Simulation summary

compound, case, functional, remark, domain wall formation energy (DWE) [mJ/m²], "coherent domain-wall motion barrier per step, with O kept in its cation tetrahedron [mJ/m²]"
180-degree domain wall lying in (010) in ferroelectric Pca21 ZrO2, "with the tetragonal pattern reversed and the polar layers shifted by half a cell, strained across the polar axis by +3% along a and 0% along b", HSE06 on r2SCAN+rVV10 geometries, not checked against measurements, 284.9, 225.5